First-principles data

Within LDA, Sr/W co-substituted ZrO2 (monoclinic, P21/c) with cation fractions of 3.12% and 3.12%, respectively (zero external stress, random alloy modelled by one Zr30SrWO64 SQS) (remark: not checked against measurements) is found to have a relative energy with respect to the ferroelectric Pca2_1 phase of -31.7 meV per formula unit.
Within r²SCAN+rVV10, a surface O atom (bonded to 3 Zn; 2.7 Å below the adsorbate-free surface's top heavy atom) beside intact adsorbed pyridine on fluorinated wurtzite ZnO(10-10) slab, 11.9 F per nm² (coverage = 0.75/nm2) (remark: the surface is metastable, as it has a lower form; a bond of the surface opens) is found to have a smallest bond length d(O–Zn) of 1.87 Å and a length of the longest oxygen–zinc bond of 1.91 Å.
splitting of chemisorbed CH3CH2CH into adsorbed CH3CH2C and a hydrogen adatom on Si-terminated Mo5Si3(110) was studied in r²SCAN+rVV10//rev-vdW-DF2 (remark: the same calculation in rev-vdW-DF2 missed its lab check), where its forward activation barrier from the adsorbed reactant equals 0.55 eV.
Within r²SCAN+rVV10, the reaction Si-Si + HBr → Si-Br + H-Si of one molecule with one Si-Si bond in a-Si:H supercell of composition H12Si108 (hydrogen atomic fraction 10%) (for one 2.31 Å bond taken as typical, between an attacked Si with 4 Si nearest neighbours and a leaving Si with 4, at 100°, 103° and 109° to the bond) (remark: this method missed its lab check on reaction energies; a learned potential made the glass; other bonds change too; some cells of the glass have a lower form; the molecule splits at another bond first; the attacked bond doesn't fully break) is found to have an E(product) − E(empty glass) − E(free molecule) of 2.21 eV.
the reaction MoF5(g) + 13/4 SiH3N(CH3)2(g) → MoSi2(s) + 5/4 SiF4(g) + 13/4 HN(CH3)2(g) + 13/4 H2(g) was studied in optB88-vdW//rev-vdW-DF2 (remark: this method missed its lab check, putting depositions too far uphill), where its reaction energy without zero-point or thermal corrections equals -6.06 eV, its reaction free energy ΔG(T = 200 °C, p_i = 1 bar for each gas) equals -7.43 eV, its reaction free energy ΔG(T = 300 °C, p_i = 1 bar for each gas) equals -7.73 eV and its reaction free energy ΔG(T = 400 °C, p_i = 1 bar for each gas) equals -8.04 eV.
The band of the antisymmetric C-H stretch of CH3 bonded to Al (4 modes per cell) at the reacting site after the step O-SiMe3* + AlMe3 → O-AlMe2* + SiMe4 (earlier: SiMe3(NMe2) binds at O-H and loses NMe2 as HNMe2) on α-Al2O3(0001) (hydroxylated, bridging OH: 15.3 nm⁻²) (cell area 1.4 nm²) was studied in rev-vdW-DF2 (remark: the product may have lower forms), where its avg. bond length (stretching bonds) equals 1.106 Å.
nickel monoaluminide (NiAl) (space group Pm-3m, cubic) (uniaxial tension along [100] superimposed on a constant hydrostatic tensile stress of 2 GPa, other stress components relaxed, stress and strain relative to the hydrostatic state) was studied in RPBE (remark: past the first instability in r2SCAN), where its σ_true (tension, ε = 55%) equals 33.5 GPa, its σ_true (tension, ε = 57.5%) equals 33.6 GPa, its σ_true (tension, ε = 60%) equals 33.5 GPa, its σ_true (tension, ε = 62.5%) equals 33.2 GPa and its σ_true (tension, ε = 65%) equals 32.6 GPa.
a near-interface O vacancy with incorporated F in the Al2O3/Ge(001) stack (d = 0.4 Å from interface 1 (upper Ge(001)/a-Al2O3 interface) into amorphous Al2O3) was studied in HSE06 (remark: one site in one model), where its total spin magnetic moment (q = 0) equals 1 μ_B, its shortest bond distance from the F atom, to a neighbouring Al, charge state 0 equals 1.728 Å, its Q(F) from IAO analysis, charge state 0 equals -0.56 e and its maximum on-site spin moment from Hirshfeld partitioning, on Ge, charge state 0 equals 0.34 μ_B.
The C_N–C_N complex in hexagonal boron nitride (at the measured lattice, charge -1, spin 1/2, about C2v symmetry, nucleus: B with 3 N at 1.43 to 1.46 Å, 2.91 Å from the atom with the most spin, mean of 2 alike) was studied in r²SCAN on HSE06 geometries (remark: in a test radical the isotropic part was over 25% off the all-electron value), where its ¹¹B isotropic HFCC equals -1.90 MHz and its axial part b of the boron-11 hyperfine tensor (where A∥ = a + 2b) equals 0.40 MHz.
the aqueous cleavage of the Ga-O bond of Ga(OH)2(H2O)-OSn(OH)3 (a cluster model of an oxide of In, Ga, Zn or Sn, such as IGZO or ITO) by HF with H3O⁺ (extra explicit H2O: 3, etchant: 1 mol/L, preassociated, pathway: metal binds incoming ligand first) was studied in PBE0-D3(BJ)/SMD//B3LYP-D4 (remark: this method missed its lab check; the change with temperature is unreliable; the metal has fewer neighbors than in many solids, so may react far more easily than its film; the metal may hold too few waters; ωB97M-V's barriers on metals are below measured ones; forms with a further bridge, which can be much lower, were left out), where its decadic logarithm of the Eyring–Polanyi rate per bond in s⁻¹ at 80 °C with the pre-formed etchant complex at 1 mol dm⁻³ equals 5.9.
the reaction TaH(NH2)Cp2* → TaHCp2(NH)* + H* on N-terminated ε-TaN(10-11) was studied in r²SCAN+rVV10//rev-vdW-DF2 (remark: this method puts whole depositions too far uphill; an adsorbate's ring lies on the surface, and has nearly left its metal), where its surface reaction energy ΔE, each adsorbate in its own cell equals -1.56 eV.
Within PBEsol on HSE06 geometries, Mg on Hf's site next to Ta on Hf's site in HfO2 (space group Pca21) (charge 0, spin 1/2, about C1 symmetry, nucleus: Ta with 7 O at 1.86 to 2.22 Å, part of the defect, 3.49 Å from the atom with the most spin) (remark: this charge is never the stable one; the electron may be partly the host's own) is found to have an atomic spin population (Voronoi partitioning) of -0.001 electrons.
N on O's site next to Nb on Zr's site in monoclinic ZrO2 (space group P21/c) (charge -1, spin 1/2, on the O site with 4 Zr at a mean 2.21 Å, about C1 symmetry, nucleus: Nb with 6 O at 2.03 to 2.28 Å and 1 N at 2.04 Å, part of the defect and with the most spin) was studied in PBEsol on HSE06 geometries (remark: not checked against measurements), where its nuclear quadrupole coupling constant for niobium-93 equals 78.6 MHz.
Within HSE06 on r²SCAN geometries, a hydroxyl's O at an O vacancy holding two H (charge +2) in amorphous indium-gallium oxide (1:2 In:Ga) (remark: such values missed their lab check; a learned potential made the glass; some sites aren't minima in HSE06; some sites include a lasting rearrangement of the glass) is found to have a mean absolute nuclear quadrupole coupling constant C_Q of oxygen-17 across 8 sites of 6.23 MHz, an unsigned ¹⁷O QCC (C_Q), min. over 8 sites of 4.87 MHz, a greatest magnitude of C_Q = e²qQ/h for ¹⁷O among 8 sites of 7.71 MHz and a 1σ spread in the magnitude of C_Q(¹⁷O) across 8 sites of 1.02 MHz.
Within PBEsol, Ruddlesden-Popper Sr5Sn4O13 (stress-free, space group Cmc21, the ideal Ruddlesden-Popper cell's axes a ≤ b) (remark: the same calculation in r2SCAN+rVV10 missed its lab check) is found to have a wavenumber of the soft transverse optical phonon polarised along a of 144 cm^-1, a soft-mode frequency along the b axis of 144 cm^-1, a polar soft-mode frequency ω_SM along c of 150 cm^-1, a soft-mode fraction of the ionic dielectric constant along a of 0.14, a fractional soft-mode contribution to ε_ion along b of 0.14 and a soft-mode fraction of the ionic dielectric constant along c of 0.20.
Within r²SCAN+rVV10, the reaction Zr* + 4 F* + 3 Zn(C2H5)2(g) → Zr vacancy + ZrF(C2H5)3(g) + 3 ZnF(C2H5)(g) at a top Zr atom (originally bonded to 6 F) on β-ZrF4(-111) surface (1.80 nm² surface cell) (remark: this method missed its lab check on which materials etch) is found to have a net reaction energy per atom removed of 6.39 eV.